Calculated properties

compound & space group & case & functional & result \\
\hline
Na3InO3 & P21/c & temperature: 300 & r2SCAN & largest eigenvalue of κ_lat (r2SCAN, phonon BTE, T = 300 K) 1.94 W/(m·K); Tr(κL)/3 of the isotopically pure material at 300 K (BTE, r2SCAN functional) 1.61 W/(m·K); fractional four-phonon contribution to the inverse lifetime of heat-carrying phonons at 300 K from Boltzmann transport theory at the r2SCAN level 21.0 %; Λ50 at 300 K (phonon BTE, r2SCAN) 6.4 nm; lattice contribution to the thermal conductivity along a at 300 K (Boltzmann transport, r2SCAN functional) 1.64 W/(m·K); BTE-calculated b-direction phonon thermal conductivity κph at 300 K in r2SCAN 1.26 W/(m·K) \\
Ba₃(AsO₄)₂ & R3̄m & - & r2SCAN & largest eigenvalue of κ_lat (r2SCAN, phonon BTE, T = 300 K) 1.64 W/(m·K) \\
La₂ZrO₅ & Pnma & temperature: 300 & r2SCAN & largest eigenvalue of κ_lat (r2SCAN, phonon BTE, T = 300 K) 7.30 W/(m·K); Tr(κL)/3 of the isotopically pure material at 300 K (BTE, r2SCAN functional) 4.85 W/(m·K); fractional four-phonon contribution to the inverse lifetime of heat-carrying phonons at 300 K from Boltzmann transport theory at the r2SCAN level 4.4 %; Λ50 at 300 K (phonon BTE, r2SCAN) 62.9 nm; lattice contribution to the thermal conductivity along a at 300 K (Boltzmann transport, r2SCAN functional) 3.61 W/(m·K); BTE-calculated b-direction phonon thermal conductivity κph at 300 K in r2SCAN 7.30 W/(m·K) \\
B3 BeS & - & - & r2SCAN & largest eigenvalue of κ_lat (r2SCAN, phonon BTE, T = 300 K) 149.96 W/(m·K) \\
BaTb₂Te₄ & Pnma & - & r2SCAN & largest eigenvalue of κ_lat (r2SCAN, phonon BTE, T = 300 K) 2.15 W/(m·K) \\
CdGeN₂ & Pna2₁ & - & r2SCAN & largest eigenvalue of κ_lat (r2SCAN, phonon BTE, T = 300 K) 27.46 W/(m·K) \\
Mg₂C & Fm3̄m & - & r2SCAN & largest eigenvalue of κ_lat (r2SCAN, phonon BTE, T = 300 K) 30.70 W/(m·K) \\
SrZn₂O₃ & Cmc2₁ & temperature: 300 & r2SCAN & largest eigenvalue of κ_lat (r2SCAN, phonon BTE, T = 300 K) 5.18 W/(m·K); Tr(κL)/3 of the isotopically pure material at 300 K (BTE, r2SCAN functional) 4.42 W/(m·K); fractional four-phonon contribution to the inverse lifetime of heat-carrying phonons at 300 K from Boltzmann transport theory at the r2SCAN level 8.2 %; Λ50 at 300 K (phonon BTE, r2SCAN) 13.4 nm; lattice contribution to the thermal conductivity along a at 300 K (Boltzmann transport, r2SCAN functional) 3.42 W/(m·K); BTE-calculated b-direction phonon thermal conductivity κph at 300 K in r2SCAN 4.50 W/(m·K) \\